Relaxed structures from a DFT study of In at the coincidence interface of Cu(111) with Al-terminated α-Al2O3(0001)

They can include metastable forms and reference structures, such as a clean host or a free molecule. Learned potentials proposed many of the starting structures, and made any amorphous part.

A periodic cell (Al32Cu94InO48), relaxed in r2SCAN with the first 29 atoms held:
175
Lattice="8.8491 2.1896 0 -6.3208 6.5688 0 0 0 25.072" pbc="T T T"
O 0.329 1.472 20.946
O -5.209 5.547 20.946
O 1.09 8.306 20.946
O -2.054 2.278 20.986
O 4.766 2.576 20.965
O 2.378 3.343 20.965
O -0.176 3.919 20.971
O -2.837 4.761 20.971
O 4.236 5.027 20.965
O 1.584 5.838 20.986
O -0.777 6.645 20.971
O -3.319 7.209 20.986
Al 1.89 1.812 21.514
Al 6.335 2.918 21.514
Al -1.263 5.108 21.515
Al 3.155 6.215 21.514
Cu -2.489 2.88 23.58
Cu 0.013 2.957 23.582
Cu -3.765 5.079 23.582
Cu 1.279 5.161 23.58
Cu -2.58 7.284 23.58
Cu -0.038 7.289 23.582
Cu 2.517 2.939 23.73
Cu 5.046 2.898 23.73
Cu 3.817 5.109 23.73
Cu 1.235 0.764 23.788
Cu 7.571 2.875 23.788
Cu 2.574 7.307 23.788
Cu -1.263 5.108 23.91
Cu -1.25 2.213 0.642
Cu -3.775 6.542 0.642
Cu 1.236 6.564 0.642
Cu 1.249 2.205 0.683
Cu 3.778 2.181 0.656
Cu 6.315 2.163 0.682
Cu -2.557 4.339 0.68
Cu 0.049 4.369 0.68
Cu 2.532 4.393 0.656
Cu 5.072 4.366 0.656
Cu -1.28 6.611 0.68
Cu 3.818 6.572 0.683
Cu 2.53 8.756 0.725
Cu 2.523 1.446 2.709
Cu -0.001 1.459 2.733
Cu 5.049 1.463 2.734
Cu -1.26 3.647 2.713
Cu 1.276 3.644 2.734
Cu 3.793 3.643 2.711
Cu 6.329 3.641 2.709
Cu -5.05 5.829 2.733
Cu -2.526 5.826 2.713
Cu -0.006 5.833 2.713
Cu 2.525 5.84 2.709
Cu 5.052 5.82 2.734
Cu 1.259 8.017 2.732
Cu 1.262 0.72 4.785
Cu -2.526 2.907 4.776
Cu -0.006 2.911 4.779
Cu 2.528 2.911 4.78
Cu 5.052 2.912 4.78
Cu 7.583 2.91 4.786
Cu -3.792 5.102 4.779
Cu -1.266 5.1 4.78
Cu 1.262 5.106 4.776
Cu 3.789 5.097 4.78
Cu -2.536 7.287 4.775
Cu -0.002 7.286 4.779
Cu 2.525 7.289 4.786
Cu 1.257 2.18 6.835
Cu 3.772 2.176 6.838
Cu 6.314 2.176 6.836
Cu -2.535 4.37 6.829
Cu -0.006 4.364 6.828
Cu 2.53 4.382 6.839
Cu 5.061 4.355 6.839
Cu -1.267 6.558 6.829
Cu 3.79 6.558 6.834
Cu 2.523 8.747 6.844
Cu -1.273 2.173 6.853
Cu -3.8 6.562 6.853
Cu 1.264 6.557 6.851
Cu -0.001 1.429 8.893
Cu 2.495 1.442 8.947
Cu 5.014 1.453 8.863
Cu -1.293 3.642 8.883
Cu 3.786 3.635 8.879
Cu 6.333 3.615 8.949
Cu 1.284 3.664 8.864
Cu -5.079 5.827 8.896
Cu -2.517 5.841 8.886
Cu -0.002 5.8 8.883
Cu 5.062 5.79 8.863
Cu 2.531 5.851 8.945
Cu 1.268 8.027 8.896
Cu 0.088 2.904 10.799
Cu -3.844 5.01 10.805
Cu -0.056 7.358 10.801
Cu 2.514 2.93 10.959
Cu 5.032 2.879 10.958
Cu 3.813 5.087 10.952
Cu 1.234 0.683 11.077
Cu -2.568 2.829 11.083
Cu 7.616 2.896 11.08
Cu 1.336 5.102 11.083
Cu -2.582 7.344 11.079
Cu 2.509 7.317 11.073
In -1.271 5.09 11.437
Cu -0.826 2.446 12.844
Cu -3.785 6.046 12.845
Cu 0.817 6.816 12.844
Cu 3.791 3.645 12.858
Al 2.53 8.755 13.632
Al 4.441 1.114 13.662
Al 1.276 4.351 13.664
Al 5.662 5.473 13.663
O 0.755 2.845 14.313
O -4.23 4.488 14.313
O -0.315 7.984 14.313
O -1.062 1.159 14.367
O 3.363 2.274 14.357
O -1.633 3.617 14.367
O 5.196 3.959 14.357
O 2.82 4.705 14.357
O 0.211 5.531 14.367
O -2.368 6.171 14.367
O -4.781 6.905 14.367
O 2.054 7.253 14.367
Al 1.888 1.833 15.298
Al 6.316 2.903 15.298
Al -1.263 5.106 15.316
Al 3.175 6.204 15.298
Al -0.637 2.55 15.632
Al 3.793 3.647 15.641
Al -3.79 5.843 15.632
Al 0.637 6.927 15.632
O 0.52 1.486 16.547
O 7.301 1.892 16.547
O 4.945 2.571 16.546
O 2.285 3.188 16.546
O 6.711 4.274 16.55
O 4.149 5.183 16.546
O 3.559 7.563 16.547
O 2.878 0.807 16.55
O -0.283 4.082 16.553
O -2.641 4.77 16.553
O 1.791 5.86 16.55
O -0.866 6.468 16.553
Al -3.157 3.282 17.467
Al 1.264 4.38 17.467
Al -1.897 7.66 17.467
Al 2.529 8.756 17.457
Al 1.897 1.825 17.909
Al 6.32 2.917 17.909
Al -1.263 5.107 17.917
Al 3.163 6.202 17.909
O -0.975 1.038 18.758
O 3.451 2.13 18.768
O 0.853 3.017 18.762
O -1.776 3.609 18.77
O 5.279 4.11 18.768
O -4.132 4.32 18.762
O 2.65 4.703 18.767
O 0.291 5.413 18.77
O -2.304 6.301 18.77
O -4.932 6.893 18.758
O 2.117 7.392 18.758
O -0.511 7.986 18.762
Al -0.634 2.553 19.803
Al 3.793 3.648 19.812
Al -3.791 5.84 19.803
Al 0.635 6.93 19.803
Al 4.432 1.1 20.041
Al 1.267 4.369 20.041
Al 5.681 5.476 20.041
Al -6.32 6.568 20.025

A periodic cell (Al32Cu94InO48), relaxed in r2SCAN with the first 29 atoms held:
175
Lattice="8.8491 2.1896 0 -6.3208 6.5688 0 0 0 25.072" pbc="T T T"
O 0.329 1.472 20.946
O -5.209 5.547 20.946
O 1.09 8.306 20.946
O -2.054 2.278 20.986
O 4.766 2.576 20.965
O 2.378 3.343 20.965
O -0.176 3.919 20.971
O -2.837 4.761 20.971
O 4.236 5.027 20.965
O 1.584 5.838 20.986
O -0.777 6.645 20.971
O -3.319 7.209 20.986
Al 1.89 1.812 21.514
Al 6.335 2.918 21.514
Al -1.263 5.108 21.515
Al 3.155 6.215 21.514
Cu -2.489 2.88 23.58
Cu 0.013 2.957 23.582
Cu -3.765 5.079 23.582
Cu 1.279 5.161 23.58
Cu -2.58 7.284 23.58
Cu -0.038 7.289 23.582
Cu 2.517 2.939 23.73
Cu 5.046 2.898 23.73
Cu 3.817 5.109 23.73
Cu 1.235 0.764 23.788
Cu 7.571 2.875 23.788
Cu 2.574 7.307 23.788
Cu -1.263 5.108 23.91
Cu -1.24 2.205 0.636
Cu 3.786 2.173 0.648
Cu -3.766 6.533 0.635
Cu 1.245 6.556 0.635
Cu 1.258 2.197 0.677
Cu 6.324 2.156 0.676
Cu -2.549 4.329 0.676
Cu 0.057 4.36 0.67
Cu 2.541 4.385 0.652
Cu 5.08 4.359 0.652
Cu -6.309 6.558 0.718
Cu -1.271 6.605 0.675
Cu 3.828 6.564 0.678
Cu 0.018 1.443 2.722
Cu 2.54 1.433 2.694
Cu 5.066 1.451 2.719
Cu -1.244 3.63 2.705
Cu 1.29 3.63 2.72
Cu 3.809 3.63 2.7
Cu 6.348 3.627 2.699
Cu -5.03 5.814 2.723
Cu -2.51 5.811 2.703
Cu 0.009 5.817 2.698
Cu 2.543 5.825 2.697
Cu 5.069 5.806 2.731
Cu 1.278 8.003 2.718
Cu 0.022 7.266 4.747
Cu 1.296 0.697 4.769
Cu -2.5 2.883 4.772
Cu 0.018 2.882 4.762
Cu 2.545 2.895 4.759
Cu 5.076 2.896 4.76
Cu 7.613 2.89 4.768
Cu -3.764 5.08 4.774
Cu -1.242 5.074 4.76
Cu 1.285 5.083 4.752
Cu 3.813 5.075 4.771
Cu -2.51 7.269 4.752
Cu 2.555 7.268 4.766
Cu 1.288 2.145 6.819
Cu 3.786 2.166 6.795
Cu 6.35 2.155 6.79
Cu -2.496 4.342 6.825
Cu 0.026 4.316 6.793
Cu 5.091 4.329 6.833
Cu 2.553 4.356 6.824
Cu -6.273 6.532 6.812
Cu -3.75 6.536 6.845
Cu -1.233 6.529 6.787
Cu 1.296 6.529 6.805
Cu 3.826 6.53 6.819
Cu -1.239 2.137 6.853
Cu 5.016 1.458 8.757
Cu 1.321 3.603 8.849
Cu 0.045 5.722 8.802
Cu 1.329 8.004 8.813
Cu 0.048 1.387 8.897
Cu 2.54 1.406 8.941
Cu -1.254 3.593 8.884
Cu 3.813 3.612 8.873
Cu 6.366 3.569 8.947
Cu -5.005 5.79 8.876
Cu -2.443 5.817 8.894
Cu 2.562 5.813 8.909
Cu 5.105 5.763 8.852
Cu -0.095 7.279 10.566
Cu 0.1 2.894 10.81
Cu -3.71 4.973 10.811
Cu 3.864 5.066 10.927
Cu 5.064 2.829 10.961
Cu 2.557 2.869 10.962
Cu -1.211 5.023 11.006
Cu 1.336 5.014 11.026
Cu 2.612 7.288 10.959
Cu 1.292 0.657 11.071
Cu -2.497 2.836 11.052
Cu 7.66 2.849 11.083
Cu -2.504 7.234 11.103
In 0.697 6.894 12.745
Cu -0.856 2.446 12.83
Cu 3.804 3.661 12.843
Cu -3.807 6.005 12.84
Al 0.062 0.077 13.644
Al 1.278 4.274 13.64
Al 5.668 5.488 13.626
Al 4.336 1.123 13.655
O 0.74 2.813 14.342
O -4.236 4.489 14.307
O 2.798 4.725 14.349
O -0.379 7.975 14.317
O -1.08 1.155 14.38
O 3.333 2.309 14.38
O -1.63 3.615 14.356
O 5.19 3.977 14.352
O 0.239 5.52 14.357
O -2.372 6.164 14.373
O -4.744 6.917 14.403
O 2.047 7.308 14.358
Al 1.886 1.84 15.342
Al 6.296 2.916 15.301
Al -1.265 5.101 15.302
Al 3.17 6.215 15.29
Al -0.648 2.549 15.637
Al 3.783 3.664 15.639
Al -3.784 5.843 15.643
Al 0.632 6.93 15.682
O 7.292 1.899 16.549
O 4.936 2.576 16.543
O -0.283 4.088 16.547
O 4.144 5.193 16.544
O 1.79 5.865 16.549
O 3.552 7.568 16.544
O 2.877 0.809 16.57
O 0.511 1.491 16.566
O 2.284 3.197 16.562
O 6.702 4.277 16.555
O -2.64 4.768 16.554
O -0.874 6.468 16.551
Al -0.002 0.001 17.466
Al 4.421 1.097 17.476
Al 1.259 4.382 17.475
Al 5.687 5.475 17.47
Al 1.895 1.827 17.929
Al 6.316 2.924 17.915
Al -1.269 5.106 17.917
Al 3.163 6.204 17.911
O -0.979 1.038 18.761
O 3.451 2.133 18.774
O 0.849 3.021 18.767
O -1.778 3.609 18.769
O 5.274 4.114 18.768
O -4.133 4.323 18.761
O 2.647 4.707 18.769
O 0.288 5.415 18.767
O -2.305 6.302 18.771
O -4.934 6.892 18.764
O 2.114 7.394 18.756
O -0.512 7.988 18.759
Al -0.636 2.554 19.809
Al 3.792 3.65 19.818
Al -3.79 5.841 19.809
Al 0.634 6.931 19.807
Al 0 -0.001 20.03
Al 4.432 1.1 20.046
Al 1.266 4.37 20.046
Al 5.681 5.477 20.044

A periodic cell (Al32Cu94InO48), relaxed in r2SCAN with the first 29 atoms held:
175
Lattice="8.8491 2.1896 0 -6.3208 6.5688 0 0 0 25.072" pbc="T T T"
O 0.329 1.472 20.946
O -5.209 5.547 20.946
O 1.09 8.306 20.946
O -2.054 2.278 20.986
O 4.766 2.576 20.965
O 2.378 3.343 20.965
O -0.176 3.919 20.971
O -2.837 4.761 20.971
O 4.236 5.027 20.965
O 1.584 5.838 20.986
O -0.777 6.645 20.971
O -3.319 7.209 20.986
Al 1.89 1.812 21.514
Al 6.335 2.918 21.514
Al -1.263 5.108 21.515
Al 3.155 6.215 21.514
Cu -2.489 2.88 23.58
Cu 0.013 2.957 23.582
Cu -3.765 5.079 23.582
Cu 1.279 5.161 23.58
Cu -2.58 7.284 23.58
Cu -0.038 7.289 23.582
Cu 2.517 2.939 23.73
Cu 5.046 2.898 23.73
Cu 3.817 5.109 23.73
Cu 1.235 0.764 23.788
Cu 7.571 2.875 23.788
Cu 2.574 7.307 23.788
Cu -1.263 5.108 23.91
Cu -1.257 2.232 0.636
Cu -3.782 6.56 0.641
Cu 1.228 6.585 0.64
Cu -0.006 0.015 0.722
Cu 1.241 2.224 0.678
Cu 3.772 2.199 0.654
Cu 6.307 2.183 0.682
Cu -2.565 4.358 0.678
Cu 0.043 4.389 0.681
Cu 2.524 4.412 0.65
Cu 5.065 4.384 0.652
Cu -1.287 6.628 0.675
Cu 3.811 6.59 0.68
Cu -0.015 1.496 2.725
Cu 2.509 1.481 2.701
Cu 5.036 1.497 2.73
Cu -1.273 3.684 2.708
Cu 1.265 3.681 2.729
Cu 3.779 3.679 2.702
Cu 6.316 3.678 2.701
Cu -5.066 5.864 2.729
Cu -2.541 5.862 2.708
Cu -0.02 5.869 2.712
Cu 2.511 5.876 2.702
Cu 5.037 5.856 2.727
Cu 1.244 8.055 2.729
Cu 1.243 0.772 4.775
Cu -2.547 2.963 4.762
Cu -0.023 2.967 4.767
Cu 2.512 2.961 4.768
Cu 5.035 2.965 4.768
Cu 7.562 2.968 4.777
Cu 3.768 5.147 4.768
Cu -3.816 5.153 4.77
Cu -1.289 5.154 4.774
Cu 1.242 5.16 4.773
Cu -2.555 7.337 4.769
Cu -0.021 7.339 4.778
Cu 2.499 7.341 4.781
Cu -0.036 0.058 6.828
Cu 1.233 2.248 6.816
Cu 3.757 2.243 6.821
Cu 6.293 2.246 6.825
Cu -1.301 2.257 6.836
Cu -2.569 4.444 6.819
Cu -0.038 4.436 6.821
Cu 2.502 4.444 6.824
Cu 5.036 4.426 6.82
Cu -3.827 6.625 6.843
Cu -1.29 6.626 6.83
Cu 3.754 6.619 6.815
Cu 1.233 6.622 6.867
Cu 1.242 3.744 8.841
Cu 5.017 5.869 8.842
Cu -0.048 1.539 8.862
Cu 2.491 1.539 8.899
Cu 5.002 1.54 8.86
Cu -1.35 3.749 8.884
Cu 3.764 3.722 8.856
Cu 6.302 3.713 8.921
Cu -5.117 5.891 8.866
Cu -2.544 5.936 8.89
Cu -0.044 5.872 8.907
Cu 2.499 5.912 8.94
Cu 1.232 8.111 8.901
Cu -0.027 3.148 10.803
Cu -3.808 5.063 10.78
Cu -0.112 7.391 10.826
Cu 5.009 2.982 10.922
Cu 2.493 3.111 10.922
Cu 3.795 5.185 10.973
Cu -2.552 2.974 11.084
Cu 7.486 2.967 11.053
Cu -1.336 5.217 11.09
Cu 1.224 5.212 11.062
Cu 2.433 7.348 11.052
Cu -2.513 7.399 11.097
In 1.219 0.853 11.22
Cu -0.794 2.416 12.834
Cu 3.798 3.656 12.853
Cu -3.652 5.965 12.871
Cu 0.785 6.83 12.853
Al 1.264 4.35 13.639
Al 5.685 5.465 13.646
Al -1.862 7.666 13.654
Al 2.522 8.728 13.731
O 3.375 2.259 14.349
O 0.766 2.837 14.306
O -4.217 4.473 14.313
O 2.814 4.691 14.348
O -0.304 7.98 14.32
O -1.066 1.157 14.385
O -1.616 3.603 14.359
O 5.202 3.956 14.351
O 0.213 5.529 14.361
O -2.358 6.17 14.392
O -4.764 6.89 14.371
O 2.052 7.219 14.388
Al 1.899 1.827 15.296
Al 6.311 2.9 15.308
Al -1.254 5.091 15.308
Al 3.186 6.18 15.302
Al -0.633 2.546 15.633
Al 3.795 3.635 15.631
Al -3.781 5.834 15.645
Al 0.64 6.912 15.644
O 0.524 1.478 16.544
O 4.946 2.564 16.547
O 2.29 3.18 16.544
O 4.154 5.17 16.544
O 3.563 7.553 16.548
O 2.882 0.801 16.556
O 7.304 1.884 16.552
O -0.276 4.074 16.552
O 6.714 4.268 16.555
O -2.634 4.758 16.555
O 1.797 5.848 16.557
O -0.863 6.458 16.558
Al 1.269 4.37 17.469
Al 5.694 5.464 17.469
Al -1.893 7.654 17.47
Al 2.533 8.75 17.46
Al 1.901 1.819 17.908
Al 6.324 2.913 17.913
Al -1.261 5.102 17.916
Al 3.163 6.195 17.911
O -0.972 1.035 18.759
O 3.453 2.127 18.769
O 0.856 3.012 18.761
O -1.774 3.606 18.771
O 5.281 4.106 18.77
O -4.131 4.316 18.761
O 2.652 4.698 18.769
O 0.293 5.408 18.771
O -2.302 6.296 18.771
O -4.93 6.889 18.759
O 2.12 7.388 18.76
O -0.509 7.983 18.763
Al -0.633 2.552 19.803
Al 3.794 3.646 19.813
Al -3.789 5.838 19.803
Al 0.636 6.928 19.804
Al 4.433 1.099 20.042
Al 1.267 4.368 20.042
Al 5.682 5.475 20.042
Al -6.319 6.567 20.026

A periodic cell (Al32Cu94InO48), relaxed in r2SCAN with the first 29 atoms held:
175
Lattice="8.8491 2.1896 0 -6.3208 6.5688 0 0 0 25.072" pbc="T T T"
O 0.329 1.472 20.946
O -5.209 5.547 20.946
O 1.09 8.306 20.946
O -2.054 2.278 20.986
O 4.766 2.576 20.965
O 2.378 3.343 20.965
O -0.176 3.919 20.971
O -2.837 4.761 20.971
O 4.236 5.027 20.965
O 1.584 5.838 20.986
O -0.777 6.645 20.971
O -3.319 7.209 20.986
Al 1.89 1.812 21.514
Al 6.335 2.918 21.514
Al -1.263 5.108 21.515
Al 3.155 6.215 21.514
Cu -2.489 2.88 23.58
Cu 0.013 2.957 23.582
Cu -3.765 5.079 23.582
Cu 1.279 5.161 23.58
Cu -2.58 7.284 23.58
Cu -0.038 7.289 23.582
Cu 2.517 2.939 23.73
Cu 5.046 2.898 23.73
Cu 3.817 5.109 23.73
Cu 1.235 0.764 23.788
Cu 7.571 2.875 23.788
Cu 2.574 7.307 23.788
Cu -1.263 5.108 23.91
Cu -1.275 2.193 0.642
Cu -3.8 6.519 0.638
Cu 1.213 6.544 0.638
Cu 6.293 2.142 0.678
Cu 1.224 2.187 0.681
Cu 3.755 2.159 0.651
Cu -2.581 4.318 0.669
Cu 0.025 4.348 0.68
Cu 5.046 4.344 0.657
Cu 2.509 4.374 0.652
Cu -1.305 6.591 0.683
Cu 3.792 6.55 0.683
Cu 2.507 8.737 0.722
Cu -0.048 1.422 2.731
Cu 2.477 1.406 2.7
Cu 5.004 1.425 2.733
Cu -1.306 3.61 2.707
Cu 1.232 3.607 2.731
Cu 3.747 3.602 2.706
Cu 6.284 3.601 2.705
Cu -5.099 5.79 2.73
Cu -2.573 5.787 2.706
Cu -0.051 5.796 2.712
Cu 2.48 5.801 2.704
Cu 5.006 5.782 2.727
Cu 1.213 7.979 2.729
Cu 1.194 0.662 4.779
Cu -2.591 2.852 4.764
Cu -0.071 2.859 4.769
Cu 2.462 2.852 4.77
Cu 4.988 2.855 4.777
Cu 7.515 2.855 4.785
Cu -3.863 5.045 4.769
Cu -1.336 5.047 4.77
Cu 3.725 5.037 4.771
Cu 1.196 5.053 4.771
Cu -2.606 7.228 4.766
Cu -0.069 7.232 4.78
Cu 2.454 7.23 4.782
Cu -1.355 2.103 6.842
Cu 1.169 2.104 6.82
Cu 3.691 2.099 6.822
Cu 6.231 2.106 6.843
Cu -2.632 4.301 6.811
Cu -0.098 4.3 6.811
Cu 2.443 4.303 6.822
Cu 4.983 4.285 6.829
Cu -3.892 6.48 6.845
Cu -1.359 6.486 6.826
Cu 3.697 6.477 6.822
Cu 2.434 8.662 6.838
Cu 1.166 6.483 6.863
Cu -1.427 3.572 8.845
Cu 1.16 3.575 8.833
Cu -0.101 1.321 8.876
Cu 2.398 1.339 8.905
Cu 4.92 1.368 8.864
Cu 3.692 3.545 8.854
Cu -5.184 5.714 8.895
Cu -2.629 5.745 8.885
Cu -0.132 5.704 8.899
Cu 2.409 5.742 8.923
Cu 4.947 5.707 8.856
Cu 1.15 7.938 8.918
Cu 6.239 3.542 8.956
Cu -0.182 2.855 10.728
Cu -3.907 4.91 10.833
Cu -0.209 7.187 10.833
Cu 3.699 5.031 10.915
Cu 4.977 2.761 10.96
Cu -2.629 7.12 11.024
Cu 2.384 7.183 11.02
Cu 1.091 0.492 11.082
Cu 7.494 2.779 11.12
Cu -1.436 4.958 11.059
Cu 6.174 4.961 11.113
Cu 1.075 5.069 11.083
In 2.322 2.773 11.207
Cu -0.869 2.403 12.832
Cu 0.808 6.855 12.85
Cu 3.932 3.716 12.903
Cu -3.776 6.009 12.851
Al 0.018 0.005 13.64
Al -1.858 7.669 13.64
Al -3.144 3.329 13.66
Al 1.271 4.386 13.694
O 3.398 2.282 14.344
O 0.782 2.858 14.313
O -4.218 4.499 14.324
O -0.307 8.007 14.314
O -1.042 1.167 14.384
O -1.591 3.629 14.36
O 5.23 4.007 14.387
O 2.837 4.718 14.356
O 0.217 5.568 14.376
O -2.364 6.173 14.355
O -4.764 6.917 14.369
O 2.067 7.263 14.369
Al 1.912 1.846 15.293
Al 6.333 2.917 15.309
Al -1.254 5.12 15.31
Al 3.186 6.214 15.303
Al -0.617 2.562 15.631
Al 3.809 3.66 15.649
Al -3.78 5.855 15.635
Al 0.647 6.941 15.637
O 2.892 0.818 16.548
O 0.536 1.496 16.549
O 2.3 3.198 16.545
O -2.63 4.778 16.55
O 7.311 1.901 16.553
O 4.958 2.582 16.55
O -0.27 4.095 16.551
O 6.728 4.285 16.557
O 4.158 5.193 16.554
O 1.801 5.869 16.552
O -0.86 6.48 16.553
O 3.569 7.573 16.551
Al 0.011 0.008 17.459
Al 4.433 1.1 17.469
Al -3.147 3.29 17.468
Al 1.274 4.387 17.468
Al 1.903 1.83 17.907
Al 6.328 2.924 17.914
Al -1.256 5.114 17.914
Al 3.17 6.208 17.912
O -0.968 1.042 18.761
O 3.456 2.135 18.768
O 0.859 3.022 18.761
O -1.77 3.616 18.771
O 5.285 4.115 18.77
O -4.126 4.325 18.763
O 2.655 4.709 18.77
O 0.296 5.417 18.77
O -2.3 6.305 18.77
O -4.926 6.899 18.76
O 2.122 7.397 18.76
O -0.506 7.992 18.764
Al -0.631 2.556 19.803
Al 3.796 3.65 19.812
Al -3.788 5.843 19.803
Al 0.637 6.932 19.803
Al 0.002 0 20.026
Al 4.434 1.101 20.041
Al 1.268 4.37 20.041
Al 5.682 5.477 20.042

A periodic cell (Al32Cu94InO48), relaxed in r2SCAN with the first 29 atoms held:
175
Lattice="8.8491 2.1896 0 -6.3208 6.5688 0 0 0 25.072" pbc="T T T"
O 0.329 1.472 20.946
O -5.209 5.547 20.946
O 1.09 8.306 20.946
O -2.054 2.278 20.986
O 4.766 2.576 20.965
O 2.378 3.343 20.965
O -0.176 3.919 20.971
O -2.837 4.761 20.971
O 4.236 5.027 20.965
O 1.584 5.838 20.986
O -0.777 6.645 20.971
O -3.319 7.209 20.986
Al 1.89 1.812 21.514
Al 6.335 2.918 21.514
Al -1.263 5.108 21.515
Al 3.155 6.215 21.514
Cu -2.489 2.88 23.58
Cu 0.013 2.957 23.582
Cu -3.765 5.079 23.582
Cu 1.279 5.161 23.58
Cu -2.58 7.284 23.58
Cu -0.038 7.289 23.582
Cu 2.517 2.939 23.73
Cu 5.046 2.898 23.73
Cu 3.817 5.109 23.73
Cu 1.235 0.764 23.788
Cu 7.571 2.875 23.788
Cu 2.574 7.307 23.788
Cu -1.263 5.108 23.91
Cu -1.248 2.213 0.635
Cu 3.776 2.18 0.647
Cu 2.531 4.394 0.647
Cu 5.072 4.365 0.647
Cu -3.777 6.54 0.634
Cu 1.235 6.566 0.634
Cu 1.247 2.205 0.675
Cu 6.315 2.162 0.675
Cu -2.558 4.336 0.67
Cu 0.049 4.37 0.671
Cu -1.283 6.612 0.671
Cu 3.817 6.573 0.675
Cu 2.529 8.756 0.72
Cu 2.519 1.443 2.692
Cu -0.001 1.46 2.725
Cu 5.045 1.463 2.717
Cu -1.259 3.648 2.697
Cu 1.275 3.646 2.717
Cu 3.791 3.643 2.692
Cu 6.33 3.64 2.692
Cu -5.053 5.828 2.725
Cu -2.529 5.823 2.696
Cu -0.01 5.836 2.697
Cu 2.523 5.843 2.692
Cu 5.051 5.819 2.717
Cu 1.256 8.019 2.724
Cu -2.52 2.908 4.747
Cu 2.525 2.909 4.747
Cu 5.053 2.913 4.748
Cu 1.255 5.113 4.747
Cu 3.785 5.099 4.747
Cu -2.542 7.279 4.746
Cu 1.261 0.715 4.774
Cu -0.003 2.915 4.76
Cu 7.584 2.914 4.775
Cu -3.795 5.096 4.761
Cu -1.269 5.099 4.756
Cu -0.01 7.289 4.76
Cu 2.518 7.292 4.775
Cu -1.261 2.185 6.836
Cu 1.259 2.175 6.807
Cu 3.773 2.164 6.778
Cu 6.314 2.183 6.807
Cu -2.53 4.37 6.801
Cu -0.012 4.373 6.802
Cu 2.515 4.385 6.78
Cu 5.066 4.365 6.78
Cu -3.801 6.544 6.837
Cu -1.276 6.551 6.801
Cu 1.243 6.566 6.834
Cu 3.779 6.557 6.806
Cu 2.521 8.747 6.842
Cu 5.019 1.432 8.804
Cu 3.782 3.633 8.76
Cu 1.261 3.666 8.807
Cu 5.07 5.807 8.804
Cu 0.012 1.437 8.896
Cu 2.509 1.412 8.884
Cu 6.345 3.645 8.886
Cu -1.298 3.657 8.883
Cu -5.083 5.81 8.898
Cu -2.508 5.833 8.886
Cu -0.019 5.791 8.883
Cu 2.492 5.851 8.879
Cu 1.249 8.037 8.899
Cu 5.07 2.846 10.771
Cu 2.464 2.906 10.776
Cu 0.037 2.974 10.796
Cu -3.765 5.014 10.804
Cu 3.812 5.137 10.762
Cu -0.096 7.28 10.801
Cu 1.229 0.694 11.059
Cu -2.541 2.883 11.089
Cu 7.603 2.889 11.06
Cu -1.277 5.087 11.066
Cu 1.269 5.101 11.09
Cu -2.553 7.289 11.084
Cu 2.516 7.311 11.051
Cu -0.818 2.403 12.822
In 3.793 3.648 12.759
Cu -3.824 6.06 12.825
Cu 0.847 6.844 12.824
Al -6.319 6.566 13.625
Al -3.096 3.374 13.657
Al 1.154 4.384 13.658
Al -1.846 7.561 13.655
O 3.415 2.236 14.349
O 0.779 2.841 14.318
O -4.245 4.471 14.318
O -0.323 8.008 14.318
O -1.058 1.161 14.375
O -1.57 3.622 14.393
O 5.204 4.024 14.35
O 2.762 4.681 14.35
O 0.176 5.583 14.393
O -2.395 6.115 14.393
O -4.781 6.902 14.374
O 2.051 7.256 14.373
Al 1.899 1.825 15.298
Al 6.319 2.917 15.298
Al 3.163 6.2 15.298
Al -1.263 5.107 15.353
Al -0.623 2.549 15.639
Al -3.798 5.832 15.64
Al 0.632 6.94 15.639
Al 3.794 3.648 15.685
O 2.882 0.806 16.549
O 4.948 2.575 16.546
O 2.287 3.184 16.546
O 6.71 4.279 16.549
O 4.145 5.184 16.546
O 1.788 5.858 16.549
O 0.527 1.484 16.552
O 7.3 1.899 16.552
O -0.278 4.081 16.57
O -2.645 4.767 16.57
O -0.867 6.474 16.57
O 3.554 7.559 16.552
Al -3.156 3.281 17.477
Al 1.265 4.381 17.477
Al -6.32 6.567 17.462
Al -1.898 7.66 17.477
Al 1.895 1.821 17.914
Al 6.325 2.917 17.915
Al -1.263 5.108 17.935
Al 3.16 6.205 17.915
O -0.972 1.04 18.759
O 3.451 2.131 18.766
O 0.856 3.017 18.764
O -1.776 3.607 18.776
O 5.279 4.11 18.766
O -4.134 4.318 18.764
O 2.651 4.703 18.766
O 0.293 5.414 18.776
O -2.306 6.302 18.776
O -4.931 6.89 18.76
O 2.115 7.394 18.759
O -0.512 7.988 18.765
Al -0.633 2.553 19.809
Al 3.793 3.648 19.817
Al -3.791 5.84 19.809
Al 0.635 6.931 19.809
Al 4.432 1.1 20.047
Al 1.267 4.369 20.047
Al 5.681 5.476 20.047
Al -6.32 6.568 20.029
